DFT results

OH-terminated α-cristobalite SiO2(101) with 4.9 OH nm⁻² as single silanols, reaction O-Ti(OtBu)3* + H2O → O-Ti(OH)(OtBu)2* + tBuOH (co-reactant's ligand exchange; following O-H* + Ti(OtBu)4 → O-Ti(OtBu)3* + tBuOH; the grafted Ti is bonded to one O of the surface), lateral cell size 1.63 nm²
functional: transition-state theory on HSE06-D3(BJ)//r2SCAN+rVV10
remark: r2SCAN+rVV10 missed its lab check on barriers; a higher saddle may lie on the way; the products lie above the transition state
log10 of the rate constant of crossing the barrier in s⁻¹ (from the adsorbed state, 300 °C): 6.5
log10 of the rate constant of crossing the barrier in s⁻¹ (from the adsorbed state, 400 °C): 7.3

silicon (100)-(2×1) surface, dimer dangling bonds each saturated by one H, reaction Si-H* + Cu(acac)2 → Si-Cu(acac)* + Hacac (ligand exchange on a hydrogen-ended surface), lateral cell area of 1.18 nm²
functional: transition-state theory on r2SCAN+rVV10
remark: not checked against measurements; crowded by its periodic images
log10 of the rate constant of crossing the barrier in s⁻¹ (from the adsorbed state, 100 °C): -3.1
log10 of the rate constant of crossing the barrier in s⁻¹ (from the adsorbed state, 200 °C): 0.3
log10 of the rate constant of crossing the barrier in s⁻¹ (from the adsorbed state, 300 °C): 2.5
log10 of the rate constant of crossing the barrier in s⁻¹ (from the adsorbed state, 400 °C): 4.0

otherwise clean Ge(001)-2×1 in which one P atom replaces the first atom's dimer partner, reaction Cl* + H* → HCl(g) (recombinative desorption) at neighbouring atoms of two dimers in one row (Ge-Cl and Ge-H), lateral cell area of 2.56 nm²
functional: transition-state theory on r2SCAN+rVV10
remark: this method missed its lab check on barriers; the products lie above the transition state
log10 of the rate constant of crossing the barrier in s⁻¹ (300 °C): -3.5
log10 of the rate constant of crossing the barrier in s⁻¹ (400 °C): -0.9
log10 of the rate constant of crossing the barrier in s⁻¹ (500 °C): 1.0

β-Si3N4(10-10) with 4.5 NH2 and 4.5 NH per nm², etch step (*N)2Si(OH)2 + H2O(g) + H2O(g) → (*N)Si(OH)3 + *NH + H2O(g) (H2O breaking the Si-N back bond, with a second H2O as the proton's relay; once the site has reacted with 1 H2O), 1.32 nm² cell
functional: transition-state theory on r2SCAN+rVV10
remark: this method missed its lab check on barriers
log10 of the rate constant of crossing the barrier in s⁻¹ (from the adsorbed state, 25 °C): -30.4
log10 of the rate constant of crossing the barrier in s⁻¹ (from the adsorbed state, 250 °C): -12.6
log10 of the rate constant of crossing the barrier in s⁻¹ (from the adsorbed state, 600 °C): -3.2

NH2/OH/NH-terminated a-Si2N2O (1.7, 3.4 and 3.4 groups/nm², respectively), etch step (*NH)(*O)SiF2 + H2O(g) → (*NH)SiF2(OH) + *OH (H2O breaking the Si-O back bond; once the site has reacted with 1 HF), reactive Si, pre-reaction bond lengths F 1.58, F 1.60, O 1.62, N 1.68 Å, 1.62 Å bond broken, 1.18 nm² supercell
functional: transition-state theory on RPBE//r2SCAN+rVV10
remark: r2SCAN+rVV10 missed its lab check on barriers; a higher saddle may lie on the way; its edge-sharing tetrahedra may be unusually reactive; one patch of a glass that a learned potential made; one site of one small amorphous model; the surface is metastable, as it has a lower form
log10 of the rate constant of crossing the barrier in s⁻¹ (from the adsorbed state, 25 °C): -19.7
log10 of the rate constant of crossing the barrier in s⁻¹ (from the adsorbed state, 250 °C): -6.1

otherwise clean (110)-oriented InP surface, reaction H* + H* → H2(g) (recombinative desorption) at two top atoms that face each other across a trough (In-H and P-H), lateral cell area of 1.47 nm²
functional: transition-state theory on ωB97M-V//r2SCAN+rVV10
remark: r2SCAN+rVV10 missed its lab check on barriers
log10 of the rate constant of crossing the barrier in s⁻¹ (400 °C): 5.1
log10 of the rate constant of crossing the barrier in s⁻¹ (550 °C): 6.5
log10 of the rate constant of crossing the barrier in s⁻¹ (700 °C): 7.5

clean Si(001)-2×1, with its top two layers of Ge, reaction SiH4(g) → SiH3* + H* (dissociative adsorption) at the two atoms of one dimer (bare Ge and bare Ge), 2.36 nm² cell
functional: transition-state theory on r2SCAN+rVV10
remark: this method missed its lab check on barriers
log10 of the rate constant of crossing the barrier in s⁻¹ (from the adsorbed state, 400 °C): 7.0
log10 of the rate constant of crossing the barrier in s⁻¹ (from the adsorbed state, 600 °C): 8.1

clean Ge(001)-(2×1) apart from the reaction site, reaction SiCl3* → SiCl2* + Cl* (decomposition of an adsorbed fragment; the group's Cl moves to a surface Ge atom that is two bonds from its site, and its Si atom bonds to a surface Ge atom that is two bonds from its site) at the two atoms of one dimer (Ge-SiCl3 and Ge-Cl), lateral cell area of 2.56 nm²
functional: transition-state theory on RPBE//r2SCAN+rVV10
remark: r2SCAN+rVV10 missed its lab check on barriers; a state with two lone dangling bonds may have a lower, spin-polarized form; the saddle may be that of another motion; this method's largest rise lies between other states
log10 of the rate constant of crossing the barrier in s⁻¹ (300 °C): 3.3
log10 of the rate constant of crossing the barrier in s⁻¹ (400 °C): 4.7
log10 of the rate constant of crossing the barrier in s⁻¹ (500 °C): 5.8

α-phase Al2O3(0001) surface after hydroxylation, with an areal density of bridging OH of 15.3 nm⁻², reaction O-H* + O-TaCl4* → (O)2TaCl3* + HCl (later ligand exchange; following O-H* + TaCl5 → O-TaCl4* + HCl; the grafted Ta is bonded to one O and two OH of the surface), lateral cell area of 1.37 nm²
functional: transition-state theory on HSE06-D3(BJ)//r2SCAN+rVV10
remark: r2SCAN+rVV10 missed its lab check on barriers; a higher saddle may lie on the way; the products lie above the transition state
log10 of the rate constant of crossing the barrier in s⁻¹ (100 °C): 5.6
log10 of the rate constant of crossing the barrier in s⁻¹ (200 °C): 7.1
log10 of the rate constant of crossing the barrier in s⁻¹ (300 °C): 8.1
log10 of the rate constant of crossing the barrier in s⁻¹ (400 °C): 8.9

fluorinated bixbyite In2O3(111), with 3.4 F per nm², ligand transfer F* + BCl3 → Cl* + BFCl2, which hands Cl to a top In atom (originally bonded to 3 O and 3 F), 1.78 nm² cell
functional: transition-state theory on rev-vdW-DF2//r2SCAN+rVV10
remark: r2SCAN+rVV10 missed its lab check on barriers; a higher saddle may lie on the way; a lower path may exist; the barrier may be largely the molecule's release from another site; the reagent may bind far more strongly at the surface's O
log10 of the rate constant of crossing the barrier in s⁻¹ (from the adsorbed state, 150 °C): -2.9
log10 of the rate constant of crossing the barrier in s⁻¹ (from the adsorbed state, 250 °C): 0.2
log10 of the rate constant of crossing the barrier in s⁻¹ (from the adsorbed state, 350 °C): 2.3

clean amorphous InGaZnO4 surface, reaction SiCl4 → SiCl3* + Cl* (dissociative adsorption), lateral cell size 1.16 nm²
functional: transition-state theory on r2SCAN+rVV10
remark: this method missed its lab check on barriers; one patch of a glass that a learned potential made
log10 of the rate constant of crossing the barrier in s⁻¹ (from the adsorbed state, 100 °C): 9.1
log10 of the rate constant of crossing the barrier in s⁻¹ (from the adsorbed state, 200 °C): 9.8
log10 of the rate constant of crossing the barrier in s⁻¹ (from the adsorbed state, 300 °C): 10.2
log10 of the rate constant of crossing the barrier in s⁻¹ (from the adsorbed state, 400 °C): 10.5

a-HfOF2, ligand transfer F* + AlCl(CH3)2 → Cl* + AlF(CH3)2, which hands Cl to a top Hf atom (originally bonded to 6 F), A = 1.39 nm² per surface cell
functional: transition-state theory on HSE06-D3(BJ)//r2SCAN+rVV10
remark: r2SCAN+rVV10 missed its lab check on barriers; a lower path may exist; one site of one small amorphous model; the barrier may be largely the molecule's release from another site; the products lie above the transition state
log10 of the rate constant of crossing the barrier in s⁻¹ (from the adsorbed state, 150 °C): -0.8
log10 of the rate constant of crossing the barrier in s⁻¹ (from the adsorbed state, 250 °C): 1.5
log10 of the rate constant of crossing the barrier in s⁻¹ (from the adsorbed state, 350 °C): 3.2